Computed values

* Ag2HN (space group R3m): r²SCAN energy of formation 0.64 eV per atom
* Al3PAsSb (space group P3m1): PBEsol energy of formation -0.32 eV per atom
* CdZnSnO4 (space group Pmma): RPBE (remark: doubtful: it includes the strain energy of another functional's geometry) energy of formation -1.26 eV per atom
* Ge9Si (space group R3m): PBE energy of formation 0.01 eV per atom
* HfTiB2 (space group Pmc21): PBEsol energy of formation -0.82 eV per atom
* Zn2SmNd (space group Fm-3m): r²SCAN energy of formation -0.25 eV per atom
* PdTa2S4Se2, sheet: PBE (remark: doubtful: it includes the strain energy of another functional's geometry) energy of formation -0.80 eV per atom
* GePb9 (space group R3m): LDA energy of formation 0.31 eV per atom
* CsKCl2 (space group Cmcm): PET-OMat-S (machine-learned potential) energy of formation -2.06 eV per atom
* Zr2CN (space group Fd-3m): PET-MAD-S 1.6 (machine-learned potential) energy of formation -1.59 eV per atom
* TlAlPAs (space group Pmn21): TPSS (remark: doubtful: it includes the strain energy of another functional's geometry) energy of formation -0.13 eV per atom
* Cs2CdSnCl6 (space group P4/mmm): PET-OMAD-S (machine-learned potential) energy of formation -1.50 eV per atom
* YScBN3 (space group P3m1): PBE (remark: doubtful: it includes the strain energy of another functional's geometry) energy of formation -0.53 eV per atom
* Zr2TiC (space group P63/mmc): PBEsol energy of formation -0.40 eV per atom
* Mg3Zn5O8 (space group P3m1), P3m1 ordering, 12% unlike pairs: SevenNet-l3i5 (machine-learned potential) energy of formation -1.89 eV per atom
* Rb2KFeF6 (space group Fm-3m): PBE+U energy of formation -2.96 eV per atom